Computed values

At the DFT-PBEsol level, the (10-10) facet of PdNi₅ (space group P-3m1) (film 11.0 angstroms in thickness) shows a specific surface energy of 2.24 J m⁻².
At the DFT-r2SCAN level, the (010) surface of SrW2O6 (space group C2/m) (4.4 Å film) shows a specific surface energy of 1.09 J m⁻².
At the PET-OMat-S (machine-learned potential) level, the (100) surface of TaWMo4 (space group Cmmm) (6.7 Å film) shows a specific surface energy of 2.90 J m⁻².
At the PET-OMat-S (machine-learned potential) level, the (0 0 1) facet of Pt₃Sn₂ (space group Pnma) (film 8.8 angstroms in thickness) shows a specific surface energy of 0.66 J m⁻².
According to DFT-PBEsol, the (1 0 0) facet of BeZn₄S₅ (space group I-4m2) (film 7.4 angstroms in thickness) has a specific surface energy of 0.54 J m⁻².
At the PET-OMat-S (machine-learned potential) level, the (1 1 0) facet of TiAu₃Zn₂ (space group P4/mmm) (film 4.3 angstroms in thickness) shows a specific surface energy of 0.92 J m⁻².
At the DFT-PBEsol level, the (101) surface of Mn2Pd3 (space group I4/mmm) (9.0 Å film) (remark: not the ground state) shows a specific surface energy of 1.92 J m⁻².
At the r²SCAN+D3(BJ)-ATM+SOC level, the (10-11) facet of BaCa₂P₂ (space group P-3m1) (film 14.5 angstroms in thickness) (remark: doubtful: it includes the strain energy of another functional's geometry) shows a specific surface energy of 0.60 J m⁻².
At the SevenNet-l3i5 (machine-learned potential) level, the (100) surface of BaCoAuP (space group P4/nmm) (7.6 Å film) shows a specific surface energy of 0.40 J m⁻².
According to DFT-PBEsol, the (10-10) facet of Pb₅SnS₄Se₂ (space group P-3m1) (film 7.3 angstroms in thickness) has a specific surface energy of 0.38 J m⁻².
At the r²SCAN+SOC level, the (1 1 0) facet of Ir₈Cu (space group I4/mmm) (film 11.4 angstroms in thickness) (remark: doubtful: it includes the strain energy of another functional's geometry) shows a specific surface energy of 3.00 J m⁻².
According to DFT-PBEsol, the (101) surface of TaNb2W3 (space group P4/mmm) (12.2 Å film) has a specific surface energy of 3.51 J m⁻².
According to DFT-HSE06, the (11-20) facet of YPtP (space group P-6m2) (film 12.2 angstroms in thickness) (remark: doubtful: it includes the strain energy of another functional's geometry) has a specific surface energy of 1.47 J m⁻².
According to MACE-MPA-0 (machine-learned potential), the (0 0 1) facet of CaZnSn (space group Pnma) (film 11.9 angstroms in thickness) has a specific surface energy of 0.80 J m⁻².
According to SevenNet-0 (machine-learned potential), the (110) surface of Mg4CuO5 (space group I4/mmm) (6.3 Å film) has a specific surface energy of 0.75 J m⁻².
At the DFT-PBEsol level, the (11-20) facet of Mg₄RhPd₂Au (space group R-3m) (film 11.1 angstroms in thickness) shows a specific surface energy of 1.26 J m⁻².
At the r²SCAN+SOC level, the (1 1 0) facet of Y₂AuAg₃ (space group P4mm) (film 5.2 angstroms in thickness) (remark: doubtful: it includes the strain energy of another functional's geometry) shows a specific surface energy of 1.00 J m⁻².
At the DFT-HSE06 level, the (10-10) facet of TiFeP (space group P-62m) (film 5.1 angstroms in thickness) (remark: doubtful: it includes the strain energy of another functional's geometry) shows a specific surface energy of 1.50 J m⁻².
According to SOGGA, the (11-20) surface of CaZrP2 (space group R3m) (7.6 Å film) (remark: doubtful: it includes the strain energy of another functional's geometry) has a specific surface energy of 1.18 J m⁻².
At the HISS level, the (10-11) facet of BaCa₂Mg₂Sn₂ (space group R-3m) (film 8.7 angstroms in thickness) (remark: doubtful: it includes the strain energy of another functional's geometry) shows a specific surface energy of 0.75 J m⁻².
At the r²SCAN+SOC level, the (1 0 0) facet of Ca₂HfO₄ (space group Pbam) (film 14.2 angstroms in thickness) shows a specific surface energy of 1.59 J m⁻².
At the DFT-HSE06 level, the (0001) surface of Rh2In3 (space group P-3m1) (5.5 Å film) (remark: doubtful: it includes the strain energy of another functional's geometry) shows a specific surface energy of 1.04 J m⁻².
According to DFT (LDA), the (10-10) surface of In6N3PAs2 (space group P31m) (5.8 Å film) (remark: doubtful: it includes the strain energy of another functional's geometry) has a specific surface energy of 0.61 J m⁻².
At the DFT (LDA) level, the (0 0 1) facet of scheelite-type potassium pertechnetate (space group I4₁/a) (film 12.6 angstroms in thickness) (remark: doubtful: it includes the strain energy of another functional's geometry) shows a specific surface energy of 0.30 J m⁻².